Simulation summary

harmonic transition-state theory on RPBE//rev-vdW-DF2 predicts that the decomposition of the HBr adsorbate to Br and H adatoms on tungsten (110) (remark: the saddle is mainly another motion than the bond's breaking) has a decadic logarithm of the forward rate coefficient in s⁻¹ at 200 °C of 11.0, a decadic logarithm of the forward rate coefficient in s⁻¹ at 300 °C of 11.2, a decadic logarithm of the forward rate coefficient in s⁻¹ at 400 °C of 11.4, a 300 °C reverse rate constant per site at unit coverages, log10(k/s⁻¹) of -8.1 and a log10 of the reaction probability per gas-surface collision at 300 °C of -3.5. LAK on r2SCAN geometries gives a Ga atom (bonded to 4 O; 2.79 Å from the defect) at an O vacancy holding one H (charge -1; as H on metal; the missing O was bonded to 2 In and 2 Zn; nearest metals In at 1.7 Å, Zn at 1.8 Å, In at 2.1 Å, Zn at 2.3 Å and Ga at 3.4 Å) in low-density amorphous structure of InGaZnO4 at 5.24 grams per cubic centimetre (remark: such values missed their lab check; a learned potential made the glass; it may ionize in a larger cell; metals trap two of the electrons, and in HSE06 such forms are almost never as stable as charge +1) a ⁷¹Ga quadrupolar coupling constant C_Q of 15.3 MHz.